DFT results

[r2SCAN] Rb3AsO4 (space group Pnma), (100) surface, ending in O over 2 Rb, from the bulk band edges: EA = 1.4 eV
[r²SCAN+U] Cs2F12KMn3 (1 1 1) (space group C2/c), top layer F (out of CsF2), then F (out of CsF2) and 2 F, from the bulk band edges: EA = 4.6 eV
[HSE06] Ca2Hf3O8 (space group C2/m), (100) surface, ending in Ca over 4 O, from the bulk band edges: EA = -0.6 eV
[HSE06] O8Sn3Ti (0 1 0) (space group Immm), top layer 2 O, then TiSn3O4, from the bulk band edges: EA = 5.3 eV
[r2SCAN] AlCr4NiS8 (1 1 0) (space group F-43m), top layer S (out of CrS2), then CrS (out of CrS2), NiAlCr2S4 and CrS2, from the bulk band edges: EA = 5.0 eV
[r2SCAN] K2CuP4O12 (space group Cc), (010) surface, ending in 2 O over 2 P, from the bulk band edges: EA = 6.4 eV
[HSE06] ordered AgIn0.5Ga0.5TeSe (2 0 -1) (space group C2), top layer AgGaSe2, then AgInTe2, from the bulk band edges: EA = 4.7 eV
[r2SCAN] BaCa(O2)2 (space group P-1), (110) surface, ending in O over O and BaCa, from the bulk band edges: EA = 0.7 eV